DFT results

DFT (r2SCAN) run on hexagonal Mn₃Sn, Sn-site Ga (Ga(Sn)), sublattice concentration 1/6 finished: DOS near E_F (about ±0.4 eV) = 0.752 states/eV per atom, spin polarization near E_F = -49.27 %, net spin magnetization integrated over the cell = 67.37 μB, maximum site-projected spin moment = 3.748 μB
DFT (PBEsol) run on MgSiAs₂ (space group No. 166), neutral missing Mg atom (v(Mg)), simulation box of 52 atoms finished: DOS near E_F (about ±0.4 eV) = 0.414 states/eV per atom
DFT (PBEsol) run on TiHfCN (space group No. 123), with -1% equibiaxial strain parallel to (001) in the ordered crystal's frame finished: DOS near E_F (about ±0.4 eV) = 0.269 states/eV per atom
PBE+D3(BJ) run on NbMo₃S₇Se (space group No. 156), neutral missing Mo atom (v(Mo)) (site 1 of 3), simulation box of 36 atoms finished: DOS near E_F (about ±0.4 eV) = 0.374 states/eV per atom
DFT (PBEsol) run on Mg₅Pb intermetallic (space group No. 155) (remark: doubtful) finished: DOS near E_F (about ±0.4 eV) = 0.473 states/eV per atom
RPBE run on hafnium titanium carbide (HfTiC₂) (space group No. 166) finished: DOS near E_F (about ±0.4 eV) = 0.158 states/eV per atom
rev-vdW-DF2 run on Zr2AlAsTe2 (space group P-4m2), Ge substituting for As, 25% Ge finished: DOS near E_F (about ±0.4 eV) = 0.278 states/eV per atom
DFT (PBE) run on gold lead phosphide (Au₂PbP₂) (space group No. 63) finished: DOS near E_F (about ±0.4 eV) = 0.315 states/eV per atom
DFT (PBEsol) run on tungsten rhenium oxide (WReO₆) (space group No. 51), O-site F (F(O)) (site 5 of 5), sublattice concentration 1/24 (remark: doubtful) finished: DOS near E_F (about ±0.4 eV) = 0.153 states/eV per atom
rev-vdW-DF2 run on hafnium titanium nitride (HfTi₃N₄) (space group No. 65), neutral Hf on the Ti site (Hf(Ti)) (site 1 of 2), simulation box of 32 atoms finished: DOS near E_F (about ±0.4 eV) = 0.388 states/eV per atom
DFT (PBE) run on Pt₈GeSi₃ (space group No. 10) finished: DOS near E_F (about ±0.4 eV) = 0.270 states/eV per atom
DFT (PBE) run on tantalum niobium vanadium nitride (TaNbVN₃) (space group No. 174), N-site S (S(N)), S doping level: 16.7% finished: DOS near E_F (about ±0.4 eV) = 0.401 states/eV per atom